{"compound": "zincblende AsGa", "system": "vanadium-for-Ga substitution, charge -1, spin 3/2, about C3v symmetry, nucleus: V with 4 As at 2.50 to 2.51 Å, part of the defect and with the most spin", "method": "r2SCAN on HSE06 geometries", "remark": "not checked against measurements", "quadrupole coupling eQVzz/h of ⁵¹V [MHz]": 5.55}
{"compound": "Zn2SiO4 (amorphous)", "system": "reaction Zn-O + HF → Zn-F + H-O of one molecule with one Zn-O bond, at one 2.03 Å bond picked for a low product, with the attacked Zn bonded to 4 O, and the leaving O to 1 Si and 2 Zn at angles of 91° and 139° to the bond, before the molecule comes", "method": "r2SCAN+rVV10", "remark": "a learned potential made the glass", "Bader charge of the attacked Zn [e]": 1.34, "Bader charge of the leaving O [e]": -1.46}
{"compound": "AlHCl(ads) → AlH(ads) + Cl(ads) on Al/Cu-terminated η2-CuAl(001) in the b < c < a axis setting", "method": "harmonic transition-state theory on rev-vdW-DF2", "remark": "this method missed its lab check on barriers; the saddle has no imaginary mode on a rigid slab", "log10 of the forward rate constant in s⁻¹ (200 °C)": 9.0, "log10 of the forward rate constant in s⁻¹ (300 °C)": 9.5, "log10 of the forward rate constant in s⁻¹ (400 °C)": 9.9, "log10 of the backward rate constant in s⁻¹ (300 °C, per site at unit coverages)": 8.6}
{"compound": "the aqueous cleavage of the Ti-N bond of TiF3-NHTi(OH)3 (a cluster model of the oxidised surface of a nitride of Ti) by H3PO4", "system": "3 further explicit waters, etchant at 1 mol/L, a path on which the metal first binds the new group", "method": "r2SCAN-D4/SMD//B3LYP-D4", "remark": "this method missed its lab check; no saddle was found, so a constrained structure stands in for it; includes the metal's uptake of water; the metal may hold too few waters; forms with a further bridge, which can be much lower, were left out", "Gibbs energy of the second transition state relative to the separated reactants (Ti-N breaks, 25 °C) [kJ/mol]": -75.5}
{"compound": "initially bare α-quartz SiO2(0001), closed by siloxane bridges, after replacing 3.5 O per nm² by 2 Cl each", "system": "reaction O(surface) + 2 HCl(g) → 2 Cl(surface) + H2O(g), 1.44 nm² cell", "method": "HSE06//r2SCAN+rVV10", "remark": "not checked against measurements; a rebuilt layer, which a real surface needn't reach", "mean reaction energy (from zero up to this coverage) [eV]": -0.29, "mean reaction energy (from 2.8 per nm² up to this coverage) [eV]": -0.61}
{"compound": "O vacancy with added H and OH near the interface of GeO2 on Ge(001)", "system": "0.4 Å deep in a-GeO2, measured from interface 1", "method": "HISS", "remark": "one site in one model; a lower structure may be missing; the same calculation in HSE06 missed its lab check", "transition level above valence band of Ge (+2/0) [eV]": 0.07}
{"compound": "V_O–Cl pair near the monoclinic HfO2(001)/amorphous SiO2 heterointerface", "system": "0.2 Å from interface 1 in m-HfO2", "method": "HISS", "remark": "one site in one model; the defect moves or rebonds away from this site; includes a wider rearrangement of the stack; its depth differs with its charge; the same calculation in HSE06 missed its lab check", "transition level above valence band of monoclinic HfO2 (+1/-1) [eV]": 5.07}
{"compound": "Zn on Hf's site near the interface of amorphous HfO2 on amorphous InGaZnO4", "system": "5.5 Å into the amorphous HfO2 from interface 2, at a site bonded to 7 O, Fermi level at the VBM of amorphous InGaZnO4, against hcp Zn and hcp Hf", "method": "HSE06", "remark": "one site in one model; a hybrid's energy for a metal is a doubtful reference; not checked against measurements", "formation energy (charge 0) [eV]": 9.12, "formation energy (charge -1) [eV]": 11.36, "formation energy (charge -2) [eV]": 12.70}